DFT results

| formula | space group | theory | result |
|---|---|---|---|
| SnHoLi | P6_3mc, no. 186 | r2SCAN meta-GGA | mean Bader charge on lithium atoms 0.84 e; mean Bader charge on holmium atoms 1.45 e; mean Bader charge on tin atoms -2.29 e |
| AlCu2Ni5 | Pbam, no. 55 | r2SCAN meta-GGA | mean Bader charge on nickel atoms -0.33 e; mean Bader charge on copper atoms -0.18 e; mean Bader charge on aluminum atoms 2.00 e |
| Al2AuY3 | P4/mmm, no. 123 | r2SCAN meta-GGA | mean Bader charge on yttrium atoms 1.49 e; mean Bader charge on gold atoms -1.71 e; mean Bader charge on aluminum atoms -1.38 e |
| In3Au4 | I4/mmm, no. 139 | r2SCAN meta-GGA | mean Bader charge on gold atoms -0.54 e; mean Bader charge on indium atoms 0.71 e |
| TiAmCdSbO7 | Imma, no. 74 | r2SCAN meta-GGA | mean Bader charge on cadmium atoms 1.36 e; mean Bader charge on americium atoms 2.12 e; mean Bader charge on titanium atoms 2.39 e; mean Bader charge on antimony atoms 3.10 e; mean Bader charge on oxygen atoms -1.28 e |
| In2TeO6 | P4_2/mnm, no. 136 | r2SCAN meta-GGA | mean Bader charge on indium atoms 2.05 e; mean Bader charge on tellurium atoms 3.47 e; mean Bader charge on oxygen atoms -1.26 e |
| Sn2RhBa2 | C2/m, no. 12 | r2SCAN meta-GGA | mean Bader charge on barium atoms 1.18 e; mean Bader charge on rhodium atoms -1.08 e; mean Bader charge on tin atoms -0.64 e |
| BaLa2IrO8 | P2/m, no. 10 | r2SCAN meta-GGA | mean Bader charge on barium atoms 1.62 e; mean Bader charge on lanthanum atoms 2.17 e; mean Bader charge on iridium atoms 2.19 e; mean Bader charge on oxygen atoms -1.02 e |